Computed values

## orthorhombic V₃Mn₂O₈ in Pca2₁, no. 29
r²SCAN+U+rVV10 results
magnetic moment: 1.0 μB per atom

## monoclinic CaGe₄O₉ in C2, no. 5
r²SCANh results
magnetic moment: 0.0 μB per atom